the aqueous cleavage of the Si-N bond of SiF3-N(CH3)SiH3 (a cluster model of SiCN) by F⁻ (3 further explicit waters, etchant at 1 mol/L, associative path) was studied in DLPNO-CCSD(T)/CBS//B3LYP-D4 plus ωB97M-V/SMD solvation (remark: this method missed its lab check), where its Gibbs free energy of the reactant complex relative to the separated reactants at 25 °C equals 39.9 kJ mol⁻¹, its free-energy difference at 25 °C (first intermediate, an adduct, minus separated reactants) equals -17.2 kJ mol⁻¹, its free energy of the second transition state (formation of the Si–O bond) relative to the isolated reactants at 25 °C equals 17.7 kJ mol⁻¹, its ΔG(separated reactants → adduct Int2) at 25 °C equals 17.0 kJ mol⁻¹, its Gibbs energy ΔG of transition state 3 (involving 2 hydrogen transfers) at 25 °C referenced to the reactants at infinite separation equals 27.6 kJ mol⁻¹ and its Gibbs energy ΔG at 25 °C of the third intermediate (an adduct) referenced to infinitely separated reactants equals -46.9 kJ mol⁻¹.
F on O's site next to P on Si's site in HfSiO4 (space group I41/amd) (charge -1, spin 1/2, about C1 symmetry, nucleus: F with 2 Hf at 2.06 to 2.21 Å and 1 O at 2.36 Å, part of the defect, 2.65 Å from the atom with the most spin) was studied in PBEsol on HSE06 geometries (remark: this charge is never the stable one), where its N↑ − N↓ in the atom's Voronoi cell equals 0.030 electrons.
the reaction HCOOH* → CHOH* + O* on Ir(111) precovered with 1.9 hfac per nm² (1.61 nm² cell, hfac: hexafluoroacetylacetonate) was studied in rev-vdW-DF2, where its O-C bond length in the transition state (breaking bond) equals 1.97 Å, its rigid-slab imaginary frequency at the first-order saddle point, given as a positive number equals 333 cm^-1, its net adsorbate charge at the transition state from Bader analysis equals -0.42 e and its ZPE difference between transition state and initial state equals -0.03 eV.
Within optB88-vdW//rev-vdW-DF2, the reaction CoCp(CO)2* → CoCp(CO)* + CO* on Si-terminated CoSi2(111) precovered with 2.0 (Cp) per nm² (slab cell with a surface area of 1.49 nm²) (remark: the same calculation in rev-vdW-DF2 missed its lab check on clean surfaces' barriers; the layer rearranges into a higher form than its reference, and a lower one may exist; the search may have missed a lower arrangement of the layer) is found to have an activation energy (E_a) relative to the adsorbed reactant state of 0.60 eV, a transition-state energy referenced to the vapor-phase reactant of -0.76 eV and a transition-state energy relative to that on the clean surface, both referenced to the gas phase of -0.32 eV.
The reaction O-H* + Ga(NMe2)3 → O-Ga(NMe2)2* + HNMe2 (first ligand exchange) on hydroxylated rutile-SnO2(110) carrying 4.7 terminal OH nm⁻² and 4.7 bridging OH nm⁻² (in-plane supercell area 1.29 nm²) was studied in RPBE//r2SCAN+rVV10 (remark: not checked against measurements; sensitive to the slab's thickness), where its reaction energy with both reactants and products at infinite separation equals 0.06 eV, its E(adsorbed products) − E(separated reactants), before desorption equals -0.71 eV and its ΔE_des of the gaseous product equals 0.76 eV.
Within ωB97M-V/SMD//B3LYP-D4, the first transition state in the aqueous cleavage of the Si-Si bond of SiH(OH)-SiH2 in the ring SiH(OH)(SiH2)5 (a cluster model of amorphous silicon) by HF (3 further explicit waters, etchant at 1 mol/L, associative path; at this point: Si-F forms and 2 H transfers) is found to have a Wiberg bond order (WBO) of the silicon–silicon bond to the leaving group of 0.94, an intrinsic atomic orbital (IAO) charge on the Si center of 0.74 e, an IAO partial charge of the leaving silicon atom of 0.16 e and a Wiberg index of the developing Si···F bond of 0.27.
A vacancy of Ga next to interstitial H in zinc-blende GaP (space group F-43m) (charge -2, C3v symmetry, local vibrational mode: the highest of 3, mainly a stretch of P-H) was studied in HSE06 at r2SCAN's lattice, where its harmonic vibrational frequency (64-site supercell, single k-point) equals 2351 cm^-1.
Si–N bond cleavage in Si(CH3)2(NH2)-NHSiH3 (a cluster model of SiCN) by aqueous F⁻ in the presence of NH4⁺ (microsolvated by 3 additional H2O, c(preassociated etchant) = 1 mol/L, associative path) was studied in r2SCAN-D4/SMD//B3LYP-D4 (remark: this method missed its lab check; in ωB97M-V/SMD it lies below a neighboring minimum, so is no barrier from that side), where its relative free energy of TS2 at 25 °C (Si-N cleavage, separated reactants taken as zero) equals 37.7 kJ mol⁻¹.
Within ωB97M-V//r2SCAN+rVV10, the reaction Al(CH3)3(g) → Al(CH3)2* + CH3* (dissociative adsorption; Al(CH3)2 goes to the N atom and CH3 to the Al atom) at two top atoms that face each other across a trough (bare Al and bare N) on AlN(10-10) clean surface (in-plane supercell area 1.23 nm²) (remark: not checked against measurements) is found to have an adsorption energy before reaction (negative if bound) of -3.06 eV and a ΔE_rxn from the separated reactants to the product of -3.40 eV.
Within r2SCAN+rVV10, the reaction Si-N + HCl → Si-Cl + H-N of one molecule with one Si-N bond in silicon-rich a-SiN:H ([H] = 13 at.%, cell composition Si52N56H16) (at one 1.76 Å bond picked for a low transition state, with the attacked Si bonded to 3 N and 1 Si, and the leaving N to 3 Si at angles of 106° and 117° to the bond, with the molecule beside it, before it reacts) (remark: the glass is a bond-switching model) is found to have a net Bader charge of the silicon atom under attack of 2.45 e, a Bader charge on the leaving N atom of -2.28 e, an AIM charge on the chlorine atom from the reactant molecule of -0.38 e and a Bader effective charge of the H atom that undergoes transfer of 0.34 e.
Vanadium on the Si site complexed with Sc on the Si site in 4H-silicon carbide (space group P63mc, hexagonal) (4H polytype, charge +1, spin 1/2, on the quasi-cubic site of Si and the quasi-cubic site of Si, about C1 symmetry, nucleus: C with 4 Si at 1.90 to 1.95 Å and 1 Sc at 2.94 Å, 3.17 Å from the atom with the most spin) was studied in DD-PBE0 on HSE06 geometries, where its isotropic ¹³C hyperfine coupling constant equals 5.02 MHz, its ¹³C anisotropic hyperfine parameter b (A∥ = a + 2b) equals 3.48 MHz and its N↑ − N↓ in the atom's Voronoi cell equals 0.030 electrons.
a Pca2_1 Hf0.5Zr0.5O2 (101) slab in vacuum (8 cation layers) (P ∥ c, alternating Hf/Zr planes, 3 H2O(ads) per face and 1 H⁺ moved (P+ face → P− face) per 37 Å²) was studied in r2SCAN on r2SCAN+rVV10 geometries (remark: not checked against measurements; the bare film is only metastable), where its ΔE per cell for H2O uptake by the bare film (ΔE < 0 is favorable) equals -9.647 eV.
Li on the Al site in GaAlSb2 (space group P-4m2, tetragonal) (atomically ordered alloy) was studied in r2SCAN+rVV10 with HSE06 band edges + a hydrogenic model with r2SCAN's band mass (remark: spin-orbit coupling matters here, and is left out), where its charge-state transition level (0/-) referenced to the VBM equals 0.02 eV, its charge-state transition level (0/-) under the CBM equals 1.07 eV, its charge-state transition level (-/2-) referenced to the VBM equals 0.09 eV and its charge-state transition level (-/2-) under the CBM equals 1.01 eV.
Within rev-vdW-DF2//r2SCAN+rVV10, the reaction Al(tfac)* + 2 F* → Al vacancy + AlF2(tfac)(g) (tfac = trifluoroacetylacetonate) at a top Al atom (originally bonded to 5 F) on α-AlF3(01-12) (CN = 5 site) (1.92 nm² slab cell) (remark: not checked against measurements) is found to have an E_des(etch product) of 4.98 eV.
Interstitial N in BN (space group F-43m) (net spin 2 μB at charge +1 and 1 μB at charge 0) was studied in DD-r2SCAN + one-dimensional multiphonon theory with HSE06 coupling (remark: such values missed their lab check badly, and real capture can be far faster), where its direct NMP hole capture cross section, 300 K, charge state 0 equals 2.3e-19 cm².
The etch step *AlCl + HF(g) → *AlCl-F + H (on 1 O) (HF splitting its H-F bond) on chlorinated α-Al2O3(0001) (terminal Cl: 5.1 nm⁻², bridging OH: 5.1 nm⁻²) (A_cell = 1.37 nm²) was studied in HSE06-D3(BJ)//r2SCAN+rVV10 (remark: not checked against measurements; the saddle may be that of another motion), where its forward barrier from the adsorbed state equals 0.33 eV, its transition-state energy relative to the separated reactants equals -0.10 eV and its reverse barrier height equals 0.18 eV.
Within HSE06-D3(BJ)//r2SCAN+rVV10, the reaction LaCl3(py)* + pyridine(g) → LaCl3(py)2* (py = pyridine) at a top La atom (originally bonded to 6 O) on bare hexagonal La2O3(0001) (1.20 nm² cell) (remark: not checked against measurements; a state may be metastable) is found to have a ΔE_uptake of the ligand of -0.13 eV.
Sn(NMe2)4 adsorbed on a free monolayer of WSe2 (molecular adsorption, coverage 0.66 nm⁻²) was studied in r2SCAN+rVV10 (remark: not checked against measurements), where its ΔE_ads (negative means binding) equals -0.72 eV.
an isolated Sb adatom on the clean p(2×2) buckled-dimer Si(100) surface was studied in r2SCAN+rVV10 (remark: not checked against measurements; the adatom is metastable, as it's lower once it enters or rearranges the surface), where its atomic adsorption energy with respect to the isolated atom (negative means binding) equals -2.995 eV.
Within DFT (r2SCAN), substitutional P on the Mo site in amorphous Mo2C (mean across local environments, one per site) (remark: not checked against measurements; a learned potential made the glass) is found to have an E_sub with μ_P and μ_Mo set to the bulk elements of -0.39 eV.
Within transition-state theory with Eckart tunneling on ωB97M-V//ωB97X-D3(BJ) (ωB97X-V for some structures), the ligand-exchange pathway from WH(O)F3 + SiH4 to WH2(O)F2 + SiH3F in the gas phase (remark: not checked against measurements; part of the path wasn't followed, so the barrier may be higher) is found to have a log10 per-collision reaction probability (HPL, 100 °C) of -14.3, a log10 per-collision reaction probability (HPL, 200 °C) of -12.2, a log10 per-collision reaction probability (HPL, 300 °C) of -10.8 and a log10 per-collision reaction probability (HPL, 400 °C) of -9.8.
Pd on C's site in C (space group Fd-3m) (charge 0, spin 1, about C3v symmetry, nucleus: C with 4 C at 1.52 to 1.55 Å, 3.87 Å from the atom with the most spin, mean of 3 alike) was studied in hybrid DFT (HSE06), where its isotropic ¹³C hyperfine coupling constant equals 10.3 MHz, its ¹³C anisotropic hyperfine parameter b (A∥ = a + 2b) equals 1.23 MHz, its N↑ − N↓ in the atom's Voronoi cell equals 0.019 electrons, its PAW-sphere s spin population of the atom equals 0.003 electrons and its integrated p spin density inside the atomic PAW sphere equals 0.011 electrons.
Within DFT (PBEsol), the band of the symmetric N-H stretch of NH2 bonded to Hf (one mode per cell) at the reacting site before the step N-Hf(NH2)(NMe2)2* + NH3 → N-Hf(NH2)2(NMe2)* + HNMe2 (earlier: Hf(NMe2)4 binds at N-H and loses NMe2 as HNMe2, then NH3 replaces the grafted group's NMe2 with NH2, releasing HNMe2) on NH2/NH-terminated β-Si3N4(0001) (6.0 NH2 nm⁻², 6.0 NH nm⁻²) (1.5 nm² per periodic cell) is found to have a bond length averaged over the stretching bonds of 1.023 Å.
an extra Sn atom in organosilicate glass (SiCOH) with one methyl group to each Si (charge +2, mean over cells' lowest sites) was studied in DFT (r2SCAN) (remark: this method missed its lab check; the glass is a bond-switching model), where its d_min(Sn–X), X = any neighbouring atom equals 2.31 Å.
A native P interstitial in zinc-blende indium(III) phosphide (charge -1, C2 symmetry, local vibrational mode: the 2nd highest of 4 found about its light atoms) was studied in DFT (r2SCAN) (remark: may depend on the cell's size and k-points), where its kinetic energy distribution (KED) fraction for the P atom in the defect equals 0.37, its fraction of the mode's kinetic energy on one P atom 2.17 Å from the defect P atom equals 0.35, its fraction of the mode's kinetic energy on a nearby P atom equals 0.07, its fraction of the mode's kinetic energy on one In atom 2.44 Å from the defect P atom equals 0.04, its fraction of the mode's kinetic energy on a nearby In atom (larger contribution of 2 such atoms) equals 0.03 and its fraction of the mode's kinetic energy on one In atom 2.49 Å from the defect P atom equals 0.03.
Within PBEsol ΔSCF on r2SCAN+rVV10 geometries, a C atom (bonded to 3 H and C; 0.6 Å above the adsorbate-free surface's top heavy atom; one of 2 alike) of intact adsorbed AlEt3 on a-HfO2 with F coverage of 6.7 nm⁻² (adsorption density 0.84 nm⁻²) (remark: not checked against measurements; one small patch, and a learned potential made the glass; the surface is metastable, as it has a lower form) is found to have a shift in carbon 1s binding energy from that of carbon bonded to 3 H and one C in the gas-phase AlEt3 monomer of -0.49 eV.
Within RPBE//rev-vdW-DF2, the reaction Al(N(CH3)3)* → Al* + N(CH3)3* on Al-terminated D023-ZrAl3(110) is found to have an activation energy (E_a) relative to the adsorbed reactant state of 0.33 eV.
Within RPBE//rev-vdW-DF2, the reaction Ni(iPr-amd)2* → Ni(iPr-amd)* + iPr-amd* on Al/Ni-terminated NiAl(110) precovered with 3.0 C2H5 per nm² (1.64 nm² cell, iPr-amd: N,N'-diisopropylacetamidinate) (remark: the surface itself rearranges; any barrier to entering the layer is left out; DFT didn't follow the whole path) is found to have a transition-state energy referenced to the vapor-phase reactant of 3.16 eV.
Within binary-encounter-Bethe (BEB) theory on G0W0 levels//ωB97X-D3(BJ), gaseous Fe(CO)3(py) (name: tricarbonyl(pyridine)iron) (remark: not checked against measurements) is found to have a Maxwellian-averaged ionization rate coefficient at an electron temperature of 2 eV of 1.3e-15 m³/s, a Maxwellian-averaged ionization rate coefficient at an electron temperature of 3 eV of 6.9e-15 m³/s, a Maxwellian-averaged ionization rate coefficient at an electron temperature of 5 eV of 3.6e-14 m³/s and a Maxwellian-averaged ionization rate coefficient at an electron temperature of 10 eV of 1.8e-13 m³/s.
Within RPBE//r2SCAN+rVV10, the reaction La* + 3 Cl* + CH3SH(g) → La vacancy + LaCl2(SCH3)(g) + HCl(g) at a top La atom (originally bonded to 8 Cl) on LaCl3(10-10) (1.96 nm² cell) (remark: r2SCAN+rVV10 missed its lab check on which materials etch) is found to have an overall energy of reaction per atom etched of 3.11 eV.
Within LAK on r2SCAN geometries, a Zn atom (bonded to 4 O; 2.31 Å from the defect) at an O vacancy holding one H (charge +1; as H on metal; the missing O was bonded to 4 Zn; nearest metals Zn at 1.9 Å, Zn at 2.0 Å, Zn at 2.2 Å, Zn at 2.3 Å and Zn at 2.7 Å) in amorphous In-Zn oxide (In:Zn = 1:5) (remark: such values missed their lab check; a learned potential made the glass; the sign means little, as η is near 1) is found to have a ⁶⁷Zn quadrupolar coupling constant C_Q of -27.6 MHz.
A vacancy–S defect pair (V_O–S_O) in beta-gallium(III) oxide (3-fold Ga-coordinated O site (mean distance 1.91 Å) and 3-fold Ga-coordinated O site (mean distance 1.91 Å), total magnetic moment 1 μB for q = +1 and 0 μB for q = 0, metastable configuration for q = 0) was studied in DFT (r2SCAN) (remark: one charge is never the lowest (negative U); the host also self-traps holes; from an extrapolated curve; such barriers missed their lab check, and real ones can be far lower), where its E_b,p (classical, CC diagram, q = 0 before capture) equals 0.10 eV.